According to r2SCAN + spin-orbit coupling, LuAgSe<sub>2</sub> (lutetium silver selenide) (space group P2<sub>1</sub>2<sub>1</sub>2<sub>1</sub>) has a spin-splitting energy ΔE (VB) of 0.00 meV, a valence-band spin-splitting coefficient α of 0.14 eV Å, a conduction-band spin splitting Δ<sub>c</sub> of 0.00 meV and a conduction-band spin-splitting constant α of 0.13 eV Å.

At the r2SCAN + spin-orbit coupling level, C8H7NO3S (space group P21/m) shows a spin-splitting energy ΔE (VB) of 0.00 meV, a valence-band spin-splitting coefficient α of 0.00 eV Å, a conduction-band spin splitting Δ<sub>c</sub> of 0.00 meV and a conduction-band spin-splitting constant α of 0.00 eV Å.

At the r2SCAN + spin-orbit coupling level, TiTeSe<sub>4</sub> (space group P2/m) shows a spin-splitting energy ΔE (VB) of 0.00 meV, a valence-band spin-splitting coefficient α of 0.00 eV Å, a conduction-band spin splitting Δ<sub>c</sub> of 0.00 meV and a conduction-band spin-splitting constant α of 0.00 eV Å.

At the r2SCAN + spin-orbit coupling level, K<sub>2</sub>NaV<sub>5</sub>O<sub>14</sub>·5H<sub>2</sub>O (space group P-1) shows a spin-splitting energy ΔE (VB) of 0.00 meV, a valence-band spin-splitting coefficient α of 0.00 eV Å, a conduction-band spin splitting Δ<sub>c</sub> of 0.00 meV and a conduction-band spin-splitting constant α of 0.00 eV Å.

At the r2SCAN + spin-orbit coupling level, HfGe(BO<sub>3</sub>)<sub>2</sub> (space group R-3) shows a spin-splitting energy ΔE (VB) of 0.00 meV, a valence-band spin-splitting coefficient α of 0.00 eV Å, a conduction-band spin splitting Δ<sub>c</sub> of 0.00 meV and a conduction-band spin-splitting constant α of 0.00 eV Å.

According to r2SCAN + spin-orbit coupling, TlCaBiO<sub>4</sub> (thallium calcium bismuth oxide) (space group Imma) has a spin-splitting energy ΔE (VB) of 0.00 meV, a valence-band spin-splitting coefficient α of 0.00 eV Å, a conduction-band spin splitting Δ<sub>c</sub> of 0.00 meV and a conduction-band spin-splitting constant α of 0.00 eV Å.

According to r2SCAN + spin-orbit coupling, Cd<sub>2</sub>(AsO<sub>4</sub>)F (space group C2/c) has a spin-splitting energy ΔE (VB) of 0.00 meV, a valence-band spin-splitting coefficient α of 0.00 eV Å, a conduction-band spin splitting Δ<sub>c</sub> of 0.00 meV and a conduction-band spin-splitting constant α of 0.00 eV Å.

At the r2SCAN + spin-orbit coupling level, Sr<sub>4</sub>ZnRe<sub>2</sub>O<sub>12</sub> (strontium zinc rhenium oxide) (space group R-3m) shows a spin-splitting energy ΔE (VB) of 0.00 meV, a valence-band spin-splitting coefficient α of 0.00 eV Å, a conduction-band spin splitting Δ<sub>c</sub> of 0.00 meV and a conduction-band spin-splitting constant α of 0.00 eV Å.

At the r2SCAN + spin-orbit coupling level, C16H10CdN4O4S2 (space group P-1) shows a spin-splitting energy ΔE (VB) of 0.00 meV, a valence-band spin-splitting coefficient α of 0.00 eV Å, a conduction-band spin splitting Δ<sub>c</sub> of 0.00 meV and a conduction-band spin-splitting constant α of 0.00 eV Å.

At the r2SCAN + spin-orbit coupling level, Na<sub>2</sub>TcH<sub>9</sub> (sodium technetium hydride) (space group P-62m) shows a spin-splitting energy ΔE (VB) of 0.00 meV and a conduction-band spin splitting Δ<sub>c</sub> of 0.00 meV.

At the r2SCAN + spin-orbit coupling level, TiGeF<sub>6</sub> (space group Fm-3m) shows a spin-splitting energy ΔE (VB) of 0.00 meV, a valence-band spin-splitting coefficient α of 0.00 eV Å, a conduction-band spin splitting Δ<sub>c</sub> of 0.00 meV and a conduction-band spin-splitting constant α of 0.00 eV Å.

According to r2SCAN + spin-orbit coupling, Cs2CuAsO4 (space group P21/m) has a spin-splitting energy ΔE (VB) of 0.00 meV, a valence-band spin-splitting coefficient α of 0.00 eV Å, a conduction-band spin splitting Δ<sub>c</sub> of 0.00 meV and a conduction-band spin-splitting constant α of 0.00 eV Å.

At the r2SCAN + spin-orbit coupling level, YScH<sub>2</sub>Cl<sub>4</sub> (space group P-6m2) shows a spin-splitting energy ΔE (VB) of 0.00 meV and a conduction-band spin splitting Δ<sub>c</sub> of 0.00 meV.

At the r2SCAN + spin-orbit coupling level, RbKGeI<sub>4</sub> (space group I4mm) shows a spin-splitting energy ΔE (VB) of 0.00 meV, a valence-band spin-splitting coefficient α of 0.17 eV Å, a conduction-band spin splitting Δ<sub>c</sub> of 0.00 meV and a conduction-band spin-splitting constant α of 0.10 eV Å.

According to r2SCAN + spin-orbit coupling, Na<sub>3</sub>Cd<sub>2</sub>SbO<sub>6</sub> (space group C2/m) has a spin-splitting energy ΔE (VB) of 0.00 meV, a valence-band spin-splitting coefficient α of 0.00 eV Å, a conduction-band spin splitting Δ<sub>c</sub> of 0.00 meV and a conduction-band spin-splitting constant α of 0.00 eV Å.

At the r2SCAN + spin-orbit coupling level, Ag8Se2S (space group Cm) shows a spin-splitting energy ΔE (VB) of 34 meV and a conduction-band spin splitting Δ<sub>c</sub> of 13 meV.

According to r2SCAN + spin-orbit coupling, K<sub>2</sub>AgYBr<sub>6</sub> (potassium silver yttrium bromide) (space group P2<sub>1</sub>/c) has a spin-splitting energy ΔE (VB) of 0.00 meV, a valence-band spin-splitting coefficient α of 0.00 eV Å, a conduction-band spin splitting Δ<sub>c</sub> of 0.00 meV and a conduction-band spin-splitting constant α of 0.00 eV Å.

According to r2SCAN + spin-orbit coupling, SrMgGe (strontium magnesium germanide) (space group Pnma) has a spin-splitting energy ΔE (VB) of 0.00 meV, a valence-band spin-splitting coefficient α of 0.00 eV Å, a conduction-band spin splitting Δ<sub>c</sub> of 0.00 meV and a conduction-band spin-splitting constant α of 0.00 eV Å.

At the r2SCAN + spin-orbit coupling level, ordered Cs<sub>0.5</sub>Rb<sub>1.5</sub>CuAs (space group Pm) shows a spin-splitting energy ΔE (VB) of 0.00 meV, a conduction-band spin splitting Δ<sub>c</sub> of 0.00 meV and a conduction-band spin-splitting constant α of 0.08 eV Å.

According to r2SCAN + spin-orbit coupling, α-tungsten trioxide (space group P4/ncc) has a spin-splitting energy ΔE (VB) of 0.00 meV, a valence-band spin-splitting coefficient α of 0.00 eV Å, a conduction-band spin splitting Δ<sub>c</sub> of 0.00 meV and a conduction-band spin-splitting constant α of 0.00 eV Å.

At the r2SCAN + spin-orbit coupling level, rhombohedral antimony triiodide (space group R-3) shows a spin-splitting energy ΔE (VB) of 0.00 meV, a valence-band spin-splitting coefficient α of 0.00 eV Å, a conduction-band spin splitting Δ<sub>c</sub> of 0.00 meV and a conduction-band spin-splitting constant α of 0.00 eV Å.

According to r2SCAN + spin-orbit coupling, Ba7H12At2 (space group P-6) has a spin-splitting energy ΔE (VB) of 0.00 meV and a conduction-band spin splitting Δ<sub>c</sub> of 1 meV.

According to r2SCAN + spin-orbit coupling, Na<sub>5</sub>HfAs<sub>3</sub> (sodium hafnium arsenide) (space group P2<sub>1</sub>/c) has a spin-splitting energy ΔE (VB) of 0.00 meV, a valence-band spin-splitting coefficient α of 0.00 eV Å, a conduction-band spin splitting Δ<sub>c</sub> of 0.00 meV and a conduction-band spin-splitting constant α of 0.00 eV Å.

At the r2SCAN + spin-orbit coupling level, C<sub>4</sub>H<sub>10</sub>Cu<sub>2</sub>I<sub>2</sub>N<sub>2</sub> (space group C2/c) shows a spin-splitting energy ΔE (VB) of 0.00 meV, a valence-band spin-splitting coefficient α of 0.00 eV Å, a conduction-band spin splitting Δ<sub>c</sub> of 0.00 meV and a conduction-band spin-splitting constant α of 0.00 eV Å.